Computed values

AlSb (space group P4₂/mnm, no. 136) by r2SCAN+rVV10 => Al 3p PDOS per atom integrated over occupied states 1.9, Sb 5s PDOS per atom integrated over occupied states 1.4, occupied Sb 5s band centre relative to the VBM -9.46 eV, Sb 5p PDOS per atom integrated over occupied states 3.7, occupied Sb 5p band centre relative to the VBM -2.56 eV
C₁₂H₁₈O₅ (space group P1̄, no. 2) by r2SCAN+rVV10 => C 2p PDOS per atom integrated over occupied states 2.8, occupied C 2p band centre relative to the VBM -4.33 eV, H 1s PDOS per atom integrated over occupied states 0.7, occupied H 1s band centre relative to the VBM -4.59 eV, O 2p PDOS per atom integrated over occupied states 4.4, occupied O 2p band centre relative to the VBM -3.90 eV
Mg3Ag4Al2 (space group C2/m) by r²SCAN => Ag 4d PDOS per atom integrated over occupied states 9.8, E_F-referenced center of mass of the occupied Ag 4d partial DOS -5.71 eV, Al 3p PDOS per atom integrated over occupied states 2.9, E_F-referenced center of mass of the occupied Al 3p partial DOS -3.34 eV
SrZnZr₂N₄ (space group Cmcm, no. 63) by r²SCAN => Zn 3d PDOS per atom integrated over occupied states 9.9, occupied Zn 3d band centre relative to the VBM -6.52 eV, Zr 4d PDOS per atom integrated over occupied states 2.1, occupied Zr 4d band centre relative to the VBM -3.11 eV, N 2p PDOS per atom integrated over occupied states 4.4, occupied N 2p band centre relative to the VBM -2.46 eV